DFT results

According to HSE06 + Boltzmann transport with a constant relaxation time, La3Ge3Cl2 in #12 (r²SCAN geometry, b < c < a setting) (remark: the same calculation in r2SCAN missed its lab check on Hall coefficients for a constant mean free path; without dispersion, so weakly bound layers or chains may lie too far apart; the mean Hall coefficient's sign depends on the scattering that is assumed; so anisotropic that a polycrystal's value can lie far from the mean) has an ordinary ⟨RH⟩ (295 K, B → 0, orientation average) of -1.73 ×10⁻¹⁰ m³/C.

At the HSE06 + Boltzmann transport with a constant relaxation time level, lutetium platinum silicide (LuPt2Si2) in #139 (relaxed using the r2SCAN functional) (remark: the same calculation in r2SCAN missed its lab check on Hall coefficients for a constant mean free path; a component's sign depends on the scattering that is assumed) shows an ordinary low-field Hall coefficient RH for B ∥ a at 295 K (negative for electrons) of 1.61 ×10⁻¹⁰ m³/C, an ordinary Hall coefficient R0 in the low-field limit (T = 295 K, H ∥ c, negative for electrons) of -1.14 ×10⁻¹⁰ m³/C and an ordinary ⟨RH⟩ (295 K, B → 0, orientation average) of 0.694 ×10⁻¹⁰ m³/C.

At the LAK + Boltzmann transport with a constant mean free path level, YAu in Cmcm (r2SCAN structure, axes a < c < b) (remark: the same calculation in r2SCAN missed its lab check; the mean Hall coefficient's sign depends on the scattering that is assumed) shows an ordinary low-field Hall coefficient RH for B ∥ a at 295 K (negative for electrons) of -1.47 ×10⁻¹⁰ m³/C, an ordinary Hall effect (OHE) coefficient in a weak b-axis magnetic field at 295 K (negative for electrons) of 0.335 ×10⁻¹⁰ m³/C, an ordinary Hall coefficient R0 in the low-field limit (T = 295 K, H ∥ c, negative for electrons) of 1.81 ×10⁻¹⁰ m³/C and an ordinary ⟨RH⟩ (295 K, B → 0, orientation average) of 0.227 ×10⁻¹⁰ m³/C.

According to r2SCAN+SOC + Boltzmann transport with a constant relaxation time, hexagonal Laves phase Ir2Mg (relaxed using the r2SCAN functional) (remark: the same calculation in r2SCAN missed its lab check on Hall coefficients for a constant mean free path) has an ordinary low-field Hall coefficient RH for B ∥ a at 295 K (negative for electrons) of 0.903 ×10⁻¹⁰ m³/C, an ordinary Hall coefficient R0 in the low-field limit (T = 295 K, H ∥ c, negative for electrons) of 9.04 ×10⁻¹⁰ m³/C and an ordinary ⟨RH⟩ (295 K, B → 0, orientation average) of 3.61 ×10⁻¹⁰ m³/C.

At the PBEsol + Boltzmann transport with a constant relaxation time level, C15 W2Hf in #227 (relaxed using the r2SCAN functional) (remark: the same calculation in r2SCAN missed its lab check on Hall coefficients for a constant mean free path; the mean Hall coefficient's sign depends on the scattering that is assumed) shows a low-field Hall coefficient R0 at T = 295 K of 1.19 ×10⁻¹⁰ m³/C.

At the r2SCAN + Boltzmann transport with a constant mean free path level, yttrium tungsten carbide (YWC2) in #62 (r2SCAN cell and atomic positions, with c > a > b) (remark: this method missed its lab check; the mean Hall coefficient's sign depends on the scattering that is assumed; the bands' parts of the mean Hall coefficient nearly cancel, so unequal scattering could change even its sign; so anisotropic that a polycrystal's value can lie far from the mean) shows an ordinary low-field Hall coefficient RH for B ∥ a at 295 K (negative for electrons) of 0.279 ×10⁻¹⁰ m³/C, an ordinary Hall effect (OHE) coefficient in a weak b-axis magnetic field at 295 K (negative for electrons) of -11.9 ×10⁻¹⁰ m³/C, an ordinary Hall coefficient R0 in the low-field limit (T = 295 K, H ∥ c, negative for electrons) of 5.87 ×10⁻¹⁰ m³/C and an ordinary ⟨RH⟩ (295 K, B → 0, orientation average) of -1.91 ×10⁻¹⁰ m³/C.

According to r2SCAN+SOC + Boltzmann transport with a constant mean free path, tungsten nitride (W2N) in #141 (relaxed using the r2SCAN functional) (remark: the same calculation in r2SCAN missed its lab check; the lattice has imaginary phonons at 295 K in one or more functionals) has an ordinary low-field Hall coefficient RH for B ∥ a at 295 K (negative for electrons) of -2.36 ×10⁻¹⁰ m³/C, an ordinary Hall coefficient R0 in the low-field limit (T = 295 K, H ∥ c, negative for electrons) of -1.65 ×10⁻¹⁰ m³/C and an ordinary ⟨RH⟩ (295 K, B → 0, orientation average) of -2.13 ×10⁻¹⁰ m³/C.

According to HSE06 + Boltzmann transport with a constant mean free path, Zr5Sb3As in #193 (relaxed using the r2SCAN functional) (remark: the same calculation in r2SCAN missed its lab check; a component's sign depends on the scattering that is assumed) has an ordinary low-field Hall coefficient RH for B ∥ a at 295 K (negative for electrons) of -4.28 ×10⁻¹⁰ m³/C, an ordinary Hall coefficient R0 in the low-field limit (T = 295 K, H ∥ c, negative for electrons) of 2.25 ×10⁻¹⁰ m³/C and an ordinary ⟨RH⟩ (295 K, B → 0, orientation average) of -2.11 ×10⁻¹⁰ m³/C.

According to r2SCAN + Boltzmann transport with a constant relaxation time, LuZn12 intermetallic in #139 (relaxed using the r2SCAN functional) (remark: this method missed its lab check on Hall coefficients for a constant mean free path; the mean Hall coefficient's sign depends on the scattering that is assumed) has an ordinary low-field Hall coefficient RH for B ∥ a at 295 K (negative for electrons) of -2.33 ×10⁻¹⁰ m³/C, an ordinary Hall coefficient R0 in the low-field limit (T = 295 K, H ∥ c, negative for electrons) of 1.16 ×10⁻¹⁰ m³/C and an ordinary ⟨RH⟩ (295 K, B → 0, orientation average) of -1.17 ×10⁻¹⁰ m³/C.

According to PBEsol + Boltzmann transport with a constant relaxation time, ilmenite-type BiAgO3 (relaxed using the r2SCAN functional) (remark: the same calculation in r2SCAN missed its lab check on Hall coefficients for a constant mean free path) has an ordinary low-field Hall coefficient RH for B ∥ a at 295 K (negative for electrons) of -133 ×10⁻¹⁰ m³/C, an ordinary Hall coefficient R0 in the low-field limit (T = 295 K, H ∥ c, negative for electrons) of -164 ×10⁻¹⁰ m³/C and an ordinary ⟨RH⟩ (295 K, B → 0, orientation average) of -143 ×10⁻¹⁰ m³/C.

According to PBEsol + Boltzmann transport with a constant mean free path, LuNi4P2 in P42/mnm (r2SCAN structure) (remark: the same calculation in r2SCAN missed its lab check) has an ordinary low-field Hall coefficient RH for B ∥ a at 295 K (negative for electrons) of 1.03 ×10⁻¹⁰ m³/C, an ordinary Hall coefficient R0 in the low-field limit (T = 295 K, H ∥ c, negative for electrons) of 5.89 ×10⁻¹⁰ m³/C and an ordinary ⟨RH⟩ (295 K, B → 0, orientation average) of 2.65 ×10⁻¹⁰ m³/C.

At the HSE06 + Boltzmann transport with a constant relaxation time level, SrIn intermetallic in #43 (DFT-r2SCAN optimised structure, c0 < a0 < b0) (remark: the same calculation in r2SCAN missed its lab check on Hall coefficients for a constant mean free path; its Fermi surface is small, so slight doping could change this greatly; so anisotropic that a polycrystal's value can lie far from the mean) shows an ordinary low-field Hall coefficient RH for B ∥ a at 295 K (negative for electrons) of -5.34 ×10⁻¹⁰ m³/C, an ordinary Hall effect (OHE) coefficient in a weak b-axis magnetic field at 295 K (negative for electrons) of 62.4 ×10⁻¹⁰ m³/C, an ordinary Hall coefficient R0 in the low-field limit (T = 295 K, H ∥ c, negative for electrons) of -54.9 ×10⁻¹⁰ m³/C and an ordinary ⟨RH⟩ (295 K, B → 0, orientation average) of 0.716 ×10⁻¹⁰ m³/C.

At the HSE06 + Boltzmann transport with a constant mean free path level, calcium rhodium boride (Ca3Rh8B6) in #69 (r2SCAN-relaxed structure, a < b < c) (remark: the same calculation in r2SCAN missed its lab check) shows an ordinary low-field Hall coefficient RH for B ∥ a at 295 K (negative for electrons) of 7.89 ×10⁻¹⁰ m³/C, an ordinary Hall effect (OHE) coefficient in a weak b-axis magnetic field at 295 K (negative for electrons) of 1.52 ×10⁻¹⁰ m³/C, an ordinary Hall coefficient R0 in the low-field limit (T = 295 K, H ∥ c, negative for electrons) of 1.32 ×10⁻¹⁰ m³/C and an ordinary ⟨RH⟩ (295 K, B → 0, orientation average) of 3.58 ×10⁻¹⁰ m³/C.

According to r2SCAN+SOC + Boltzmann transport with a constant relaxation time, Sr5Al9 intermetallic in #166 (relaxed using the r2SCAN functional) (remark: the same calculation in r2SCAN missed its lab check on Hall coefficients for a constant mean free path; so anisotropic that a polycrystal's value can lie far from the mean) has an ordinary low-field Hall coefficient RH for B ∥ a at 295 K (negative for electrons) of 5.51 ×10⁻¹⁰ m³/C, an ordinary Hall coefficient R0 in the low-field limit (T = 295 K, H ∥ c, negative for electrons) of 5.17 ×10⁻¹⁰ m³/C and an ordinary ⟨RH⟩ (295 K, B → 0, orientation average) of 5.40 ×10⁻¹⁰ m³/C.

At the LAK + Boltzmann transport with a constant relaxation time level, Nb3Au2 intermetallic in #139 (relaxed using the r2SCAN functional) (remark: the same calculation in r2SCAN missed its lab check on Hall coefficients for a constant mean free path) shows an ordinary low-field Hall coefficient RH for B ∥ a at 295 K (negative for electrons) of 2.05 ×10⁻¹⁰ m³/C, an ordinary Hall coefficient R0 in the low-field limit (T = 295 K, H ∥ c, negative for electrons) of 1.76 ×10⁻¹⁰ m³/C and an ordinary ⟨RH⟩ (295 K, B → 0, orientation average) of 1.95 ×10⁻¹⁰ m³/C.

According to r2SCAN+SOC + Boltzmann transport with a constant relaxation time, barium niobium oxide (BaNb4O6) in #123 (relaxed using the r2SCAN functional) (remark: the same calculation in r2SCAN missed its lab check on Hall coefficients for a constant mean free path) has an ordinary low-field Hall coefficient RH for B ∥ a at 295 K (negative for electrons) of -3.75 ×10⁻¹⁰ m³/C, an ordinary Hall coefficient R0 in the low-field limit (T = 295 K, H ∥ c, negative for electrons) of 0.344 ×10⁻¹⁰ m³/C and an ordinary ⟨RH⟩ (295 K, B → 0, orientation average) of -2.38 ×10⁻¹⁰ m³/C.

At the PBEsol + Boltzmann transport with a constant relaxation time level, Ru3Sn7 intermetallic in #229 (relaxed using the r2SCAN functional) (remark: the same calculation in r2SCAN missed its lab check on Hall coefficients for a constant mean free path) shows a low-field Hall coefficient R0 at T = 295 K of 10.0 ×10⁻¹⁰ m³/C.

At the HSE06 + Boltzmann transport with a constant relaxation time level, half-Heusler LiInSn in F-43m (r2SCAN structure) (remark: the same calculation in r2SCAN missed its lab check on Hall coefficients for a constant mean free path; its Fermi surface is small, so slight doping could change this greatly) shows a low-field Hall coefficient R0 at T = 295 K of -509 ×10⁻¹⁰ m³/C.

At the r2SCAN+SOC + Boltzmann transport with a constant mean free path level, Y5Ru2 intermetallic in #15 (r²SCAN geometry, b < c < a setting) (remark: the same calculation in r2SCAN missed its lab check) shows an ordinary ⟨RH⟩ (295 K, B → 0, orientation average) of -7.17 ×10⁻¹⁰ m³/C.

At the r2SCAN+SOC + Boltzmann transport with a constant mean free path level, Fe3C-type Pt3Si (DFT-r2SCAN optimised structure, c0 < a0 < b0) (remark: the same calculation in r2SCAN missed its lab check; a component's sign depends on the scattering that is assumed) shows an ordinary low-field Hall coefficient RH for B ∥ a at 295 K (negative for electrons) of 4.66 ×10⁻¹⁰ m³/C, an ordinary Hall effect (OHE) coefficient in a weak b-axis magnetic field at 295 K (negative for electrons) of 2.08 ×10⁻¹⁰ m³/C, an ordinary Hall coefficient R0 in the low-field limit (T = 295 K, H ∥ c, negative for electrons) of 6.26 ×10⁻¹⁰ m³/C and an ordinary ⟨RH⟩ (295 K, B → 0, orientation average) of 4.33 ×10⁻¹⁰ m³/C.

At the r2SCAN+SOC + Boltzmann transport with a constant mean free path level, lanthanum rhodium silicide (LaRhSi) in #198 (relaxed using the r2SCAN functional) (remark: the same calculation in r2SCAN missed its lab check) shows a low-field Hall coefficient R0 at T = 295 K of 10.5 ×10⁻¹⁰ m³/C.

According to LAK + Boltzmann transport with a constant mean free path, Li2IrGa in F-43m (r2SCAN structure) (remark: the same calculation in r2SCAN missed its lab check; the mean Hall coefficient's sign depends on the scattering that is assumed) has a low-field Hall coefficient R0 at T = 295 K of -0.456 ×10⁻¹⁰ m³/C.

At the RPBE + Boltzmann transport with electron-phonon scattering level, MgZr2 intermetallic in #166 (remark: the same calculation in r2SCAN missed its lab check on Hall coefficients for a constant mean free path; so anisotropic that a polycrystal's value can lie far from the mean; the functionals disagree on the Hall coefficient's sign) shows an ordinary low-field Hall coefficient RH for B ∥ a at 295 K (negative for electrons) of -7.93 ×10⁻¹⁰ m³/C, an ordinary Hall coefficient R0 in the low-field limit (T = 295 K, H ∥ c, negative for electrons) of -8.21 ×10⁻¹⁰ m³/C, an ordinary ⟨RH⟩ (295 K, B → 0, orientation average) of -8.02 ×10⁻¹⁰ m³/C and a phonon-limited μH at 295 K (from directional averages) of 15 cm2/V·s.

According to PBEsol + Boltzmann transport with a constant relaxation time, L10 AuCu in #123 (relaxed using the r2SCAN functional) (remark: the same calculation in r2SCAN missed its lab check on Hall coefficients for a constant mean free path; the lattice has imaginary phonons at 295 K in one or more functionals) has an ordinary low-field Hall coefficient RH for B ∥ a at 295 K (negative for electrons) of -0.540 ×10⁻¹⁰ m³/C, an ordinary Hall coefficient R0 in the low-field limit (T = 295 K, H ∥ c, negative for electrons) of -0.269 ×10⁻¹⁰ m³/C and an ordinary ⟨RH⟩ (295 K, B → 0, orientation average) of -0.450 ×10⁻¹⁰ m³/C.

At the HSE06 + Boltzmann transport with a constant mean free path level, yttrium nickel arsenide (YNi4As2) in #136 (relaxed using the r2SCAN functional) (remark: the same calculation in r2SCAN missed its lab check; a component's sign depends on the scattering that is assumed) shows an ordinary low-field Hall coefficient RH for B ∥ a at 295 K (negative for electrons) of 2.92 ×10⁻¹⁰ m³/C, an ordinary Hall coefficient R0 in the low-field limit (T = 295 K, H ∥ c, negative for electrons) of 3.79 ×10⁻¹⁰ m³/C and an ordinary ⟨RH⟩ (295 K, B → 0, orientation average) of 3.21 ×10⁻¹⁰ m³/C.

At the r2SCAN + Boltzmann transport with a constant relaxation time level, YGa6 intermetallic in #125 (relaxed using the r2SCAN functional) (remark: this method missed its lab check on Hall coefficients for a constant mean free path; so anisotropic that a polycrystal's value can lie far from the mean) shows an ordinary low-field Hall coefficient RH for B ∥ a at 295 K (negative for electrons) of -4.49 ×10⁻¹⁰ m³/C, an ordinary Hall coefficient R0 in the low-field limit (T = 295 K, H ∥ c, negative for electrons) of 0.447 ×10⁻¹⁰ m³/C and an ordinary ⟨RH⟩ (295 K, B → 0, orientation average) of -2.84 ×10⁻¹⁰ m³/C.

According to LAK + Boltzmann transport with a constant mean free path, Pt5SiSb in P4/mmm (r2SCAN structure) (remark: the same calculation in r2SCAN missed its lab check) has an ordinary low-field Hall coefficient RH for B ∥ a at 295 K (negative for electrons) of -4.33 ×10⁻¹⁰ m³/C, an ordinary Hall coefficient R0 in the low-field limit (T = 295 K, H ∥ c, negative for electrons) of 1.45 ×10⁻¹⁰ m³/C and an ordinary ⟨RH⟩ (295 K, B → 0, orientation average) of -2.40 ×10⁻¹⁰ m³/C.

At the LAK + Boltzmann transport with a constant relaxation time level, Sr2Rh5B4 in Fmmm (r2SCAN structure, axes a < b < c) (remark: the same calculation in r2SCAN missed its lab check on Hall coefficients for a constant mean free path) shows an ordinary low-field Hall coefficient RH for B ∥ a at 295 K (negative for electrons) of 3.48 ×10⁻¹⁰ m³/C, an ordinary Hall effect (OHE) coefficient in a weak b-axis magnetic field at 295 K (negative for electrons) of 7.02 ×10⁻¹⁰ m³/C, an ordinary Hall coefficient R0 in the low-field limit (T = 295 K, H ∥ c, negative for electrons) of 7.39 ×10⁻¹⁰ m³/C and an ordinary ⟨RH⟩ (295 K, B → 0, orientation average) of 5.97 ×10⁻¹⁰ m³/C.

According to HSE06 + Boltzmann transport with a constant mean free path, Ba5Al5Pb in P-6m2 (r2SCAN structure) (remark: the same calculation in r2SCAN missed its lab check) has an ordinary low-field Hall coefficient RH for B ∥ a at 295 K (negative for electrons) of 11.7 ×10⁻¹⁰ m³/C, an ordinary Hall coefficient R0 in the low-field limit (T = 295 K, H ∥ c, negative for electrons) of -3.72 ×10⁻¹⁰ m³/C and an ordinary ⟨RH⟩ (295 K, B → 0, orientation average) of 6.59 ×10⁻¹⁰ m³/C.

At the PBEsol + Boltzmann transport with a constant relaxation time level, Zr2NiP in P21/m (r2SCAN structure, axes b < a < c) (remark: the same calculation in r2SCAN missed its lab check on Hall coefficients for a constant mean free path; so anisotropic that a polycrystal's value can lie far from the mean) shows an ordinary ⟨RH⟩ (295 K, B → 0, orientation average) of 1.13 ×10⁻¹⁰ m³/C.

According to LAK + Boltzmann transport with a constant relaxation time, yttrium cobalt silicide (YCoSi2) in #63 (DFT-r2SCAN optimised structure, c0 < a0 < b0) (remark: the same calculation in r2SCAN missed its lab check on Hall coefficients for a constant mean free path; so anisotropic that a polycrystal's value can lie far from the mean) has an ordinary low-field Hall coefficient RH for B ∥ a at 295 K (negative for electrons) of 2.40 ×10⁻¹⁰ m³/C, an ordinary Hall effect (OHE) coefficient in a weak b-axis magnetic field at 295 K (negative for electrons) of 0.703 ×10⁻¹⁰ m³/C, an ordinary Hall coefficient R0 in the low-field limit (T = 295 K, H ∥ c, negative for electrons) of 1.35 ×10⁻¹⁰ m³/C and an ordinary ⟨RH⟩ (295 K, B → 0, orientation average) of 1.49 ×10⁻¹⁰ m³/C.

At the HSE06 + Boltzmann transport with a constant mean free path level, Ca3Pd intermetallic in #62 (DFT-r2SCAN optimised structure, c0 < a0 < b0) (remark: the same calculation in r2SCAN missed its lab check; the mean Hall coefficient's sign depends on the scattering that is assumed) shows an ordinary low-field Hall coefficient RH for B ∥ a at 295 K (negative for electrons) of -0.812 ×10⁻¹⁰ m³/C, an ordinary Hall effect (OHE) coefficient in a weak b-axis magnetic field at 295 K (negative for electrons) of 1.61 ×10⁻¹⁰ m³/C, an ordinary Hall coefficient R0 in the low-field limit (T = 295 K, H ∥ c, negative for electrons) of 3.69 ×10⁻¹⁰ m³/C and an ordinary ⟨RH⟩ (295 K, B → 0, orientation average) of 1.50 ×10⁻¹⁰ m³/C.